Simulation summary

- Y2Mn2Ge2C (C2/m, No. 12): DFT-r2SCAN elastic constant (C44) 87.7 GPa, elastic constant (C55) 68.3 GPa, elastic constant (C66) 62.5 GPa, elastic constant (C15) 8.8 GPa, elastic constant (C25) 8.7 GPa, elastic constant (C35) -14.2 GPa
- CsBeF3 (Pnma, No. 62): DFT-r2SCAN elastic constant (C11) 46.7 GPa, elastic constant (C12) 26.7 GPa, elastic constant (C13) 8.3 GPa, elastic constant (C22) 42.3 GPa, elastic constant (C23) 8.7 GPa, elastic constant (C33) 23.5 GPa
- BiAs3Se6 (P2_1/m, No. 11): r²SCAN+rVV10 elastic constant (C46) 9.2 GPa
- Sn2GeF6 (P-1, No. 2): DFT-r2SCAN elastic constant (C11) 21.9 GPa, elastic constant (C12) 8.7 GPa, elastic constant (C13) 5.4 GPa, elastic constant (C22) 35.9 GPa, elastic constant (C23) 4.9 GPa, elastic constant (C33) 50.1 GPa
- Fe4Si (I4/m): DFT-r2SCAN (remark: elastically unstable) elastic constant (C11) 226 GPa, elastic constant (C12) 181 GPa, elastic constant (C13) 141 GPa, elastic constant (C33) 247 GPa, elastic constant (C44) 63.7 GPa, elastic constant (C66) 83.5 GPa
- Ca2Pt3Sb (R-3m, No. 166): DFT-r2SCAN elastic constant (C11) 204 GPa, elastic constant (C12) 70.8 GPa, elastic constant (C13) 85.7 GPa, elastic constant (C33) 214 GPa, elastic constant (C44) 40.6 GPa, elastic constant (C14) 7.6 GPa
- ZrNiSi3 (Cmmm): DFT-r2SCAN elastic constant (C44) 107 GPa, elastic constant (C55) 80.9 GPa, elastic constant (C66) 112 GPa
- BaSnS2 (P21/c): r²SCAN+rVV10 elastic constant (C44) 12.6 GPa, elastic constant (C55) 14.2 GPa, elastic constant (C66) 14.0 GPa, elastic constant (C15) -2.6 GPa, elastic constant (C25) -2.5 GPa, elastic constant (C35) -12.5 GPa
- Ba2Co(BO3)2 (C2/m, No. 12): r²SCAN+U elastic constant (C44) 11.6 GPa, elastic constant (C55) 22.6 GPa, elastic constant (C66) 65.0 GPa, elastic constant (C15) -7.8 GPa, elastic constant (C25) 10.5 GPa, elastic constant (C35) -2.3 GPa
- antiferroelectric KCN: DFT-r2SCAN elastic constant (C11) 27.7 GPa, elastic constant (C12) 3.8 GPa, elastic constant (C13) 20.2 GPa, elastic constant (C22) 35.8 GPa, elastic constant (C23) 5.5 GPa, elastic constant (C33) 40.0 GPa
- La3Pt2CuIn3 (P-62m): DFT-r2SCAN elastic constant (C11) 121 GPa, elastic constant (C12) 53.1 GPa, elastic constant (C13) 73.4 GPa, elastic constant (C33) 122 GPa, elastic constant (C44) 48.9 GPa
- Cr2Ru2N (R-3m, No. 166): DFT-r2SCAN elastic constant (C11) 459 GPa, elastic constant (C12) 109 GPa, elastic constant (C13) 108 GPa, elastic constant (C33) 521 GPa, elastic constant (C44) 143 GPa, elastic constant (C14) 23.8 GPa
- SrZn2Ga5 (Immm): DFT-r2SCAN elastic constant (C44) 32.2 GPa, elastic constant (C55) 28.2 GPa, elastic constant (C66) 26.0 GPa
- Zn2Fe(PO4)2 (P-1, No. 2): r²SCAN+U elastic constant (C44) 31.4 GPa, elastic constant (C55) 18.3 GPa, elastic constant (C66) 31.8 GPa, elastic constant (C14) 7.9 GPa, elastic constant (C15) 7.8 GPa, elastic constant (C16) 0.3 GPa
- BaLaAgSe2S (Cmcm, No. 63): r²SCAN+rVV10 elastic constant (C44) 21.3 GPa, elastic constant (C55) 28.4 GPa, elastic constant (C66) 36.1 GPa
- PdAs2 (C2/c, No. 15): DFT-r2SCAN elastic constant (C44) 79.9 GPa, elastic constant (C55) 69.5 GPa, elastic constant (C66) 29.5 GPa, elastic constant (C15) -31.0 GPa, elastic constant (C25) -11.3 GPa, elastic constant (C35) -58.3 GPa
- Nb2Ga (I4/mcm): DFT-r2SCAN elastic constant (C11) 298 GPa, elastic constant (C12) 119 GPa, elastic constant (C13) 119 GPa, elastic constant (C33) 302 GPa, elastic constant (C44) 139 GPa, elastic constant (C66) 111 GPa
- In6S7 (P2_1/m, No. 11): DFT-r2SCAN elastic constant (C11) 78.7 GPa, elastic constant (C12) 27.2 GPa, elastic constant (C13) 30.9 GPa, elastic constant (C22) 94.2 GPa, elastic constant (C23) 30.1 GPa, elastic constant (C33) 58.9 GPa
- ScMn6Sn2Ge4 (P6/mmm): DFT-r2SCAN elastic constant (C11) 221 GPa, elastic constant (C12) 57.1 GPa, elastic constant (C13) 55.8 GPa, elastic constant (C33) 187 GPa, elastic constant (C44) 76.0 GPa
- YbFe4P12 (Im-3, No. 204): DFT-r2SCAN elastic constant (C11) 338 GPa, elastic constant (C12) 69.1 GPa, elastic constant (C44) 122 GPa
- SrMg2GeSi (I4mm, No. 107): DFT-r2SCAN elastic constant (C11) 116 GPa, elastic constant (C12) 14.9 GPa, elastic constant (C13) 27.7 GPa, elastic constant (C33) 108 GPa, elastic constant (C44) 42.4 GPa, elastic constant (C66) 31.6 GPa
- MgVO(AsO4) (P2_12_12_1, No. 19): DFT-r2SCAN elastic constant (C44) 53.3 GPa, elastic constant (C55) 42.5 GPa, elastic constant (C66) 34.1 GPa
- tetragonal Ba2YCu3O6 (P4/mmm, No. 123): DFT-r2SCAN elastic constant (C11) 236 GPa, elastic constant (C12) 111 GPa, elastic constant (C13) 53.5 GPa, elastic constant (C33) 121 GPa, elastic constant (C44) 27.3 GPa, elastic constant (C66) 87.1 GPa
- Mn4Ni4GeSi3 (Pm, No. 6): DFT-r2SCAN elastic constant (C44) 103 GPa, elastic constant (C55) 83.3 GPa, elastic constant (C66) 110 GPa, elastic constant (C15) 0.9 GPa, elastic constant (C25) 0.8 GPa, elastic constant (C35) -1.4 GPa